Calculated properties

We ran transition-state theory on optB88-vdW//r²SCAN+rVV10 on MoCl5 adsorbed on a full inhibitor layer of 2,2,6,6-tetramethyl-3,5-heptanedione (enol) (bound by Hthd + OH* → C11H19O2* + H2O; 1.4 per nm²) on amorphous SiO2 surface bearing 4.1 OH groups per nm² (1.45 nm² cell, gas at 10 Pa) (remark: not checked against measurements; one patch of a glass that a learned potential made; the reference layer relaxed to a lower form; the slab has a lower form; with estimated vibrations) and found that its log10 of the equilibrium fractional coverage by the intact molecule, ignoring reactions (400 °C) is -7.0.

When the gas-phase reaction Se(OEt)2 → SeH(OEt) + MeCHO is calculated with ωB97M-V//PBE0-D3(BJ) (remark: not checked against measurements), the activation enthalpy at 298 K (one step) is 197.0 kJ/mol, the Gibbs energy of activation at 298 K and 1 bar (one step) is 199 kJ/mol, the Gibbs energy of activation at 500 K and 1 bar (one step) is 200 kJ/mol and the Gibbs energy of activation at 700 K and 1 bar (one step) is 200 kJ/mol.